When the lutetium–mercury neutral-atom pair in isolation (lowest-lying state found, classical elastic scattering, repulsive part of the interaction, Hg initially at rest, vs. Lu lab kinetic energy) is calculated with scalar-relativistic r²SCAN (remark: not checked against measurements), the cross-section for nuclear stopping at an energy of 187 eV is 521 eV Å², the cross-section for nuclear stopping at an energy of 562 eV is 1020 eV Å², the cross-section for nuclear stopping at an energy of 1872 eV is 2040 eV Å² and the cross-section for nuclear stopping at an energy of 5617 eV is 3610 eV Å².